DFT results

Calculations on SnSi3Ge4 (space group P-43m, No. 215) with PBE (remark: without LO-TO splitting) yield a highest optical phonon frequency at Γ of 376 1/cm.
With MACE-MPA-0 (machine-learned potential), we obtain for PbZrO2Se (space group P4/mmm) (at 10 GPa) (remark: without LO-TO splitting) a highest optical phonon frequency at Γ of 471 1/cm.
Calculations on Ti3IrSi4 (space group Pm, No. 6) (ε_[100] = -1.5%, uniaxial) with r²SCAN+D3(BJ)-ATM yield a calculated band-gap energy of 0.0 eV.
With Stillinger-Weber (force field), we obtain for Zn2SeTe (space group P2, No. 3) (remark: doubtful: it relaxed to a cell whose proportions differ from the given one's by over 8%) a frequency of the lowest Γ-point optical mode (negative values denote imaginary frequencies) of 45.78 1/cm.
With PBE, we obtain for Ga3AlN4 (space group Cm, No. 8) ((100) plane strained biaxially by +2%) an average electron effective mass of 0.18 m0.
Calculations on Ge5SnSiC5 (space group Pm, No. 6) (uniaxial [010] strain of +1%, laterally clamped) with r2SCAN yield a calculated band-gap energy of 0.0 eV.
Calculations on PdTe2 (space group P-3m1) (at 4 GPa) with PBEsol (remark: without LO-TO splitting) yield a highest optical phonon frequency at Γ of 191 1/cm.
With LAK, we obtain for HfZr2Ti2N5 (space group R3m) (-1.5% biaxial strain in the (0001) plane) an average DOS within approximately ±0.2 eV of the Fermi level of 0.342 states/eV per atom.
Calculations on InGaSe2 (space group R3m) with PBE+D3 yield a V/N of 27 Å3/atom.
With PET-OMat-S (machine-learned potential), we obtain for CsAu2Cl3 (space group Cmcm, No. 63) (remark: without LO-TO splitting) a highest optical phonon frequency at Γ of 289 1/cm.
With PET-OMat-S+D3(BJ) (machine-learned potential), we obtain for HfPtSe4 (space group P2/m, No. 10) a bulk modulus B of 37 GPa.
Calculations on La2PdNiGa4 (space group Amm2, No. 38) with PBEsol yield an average DOS within approximately ±0.2 eV of the Fermi level of 0.667 states/eV per atom.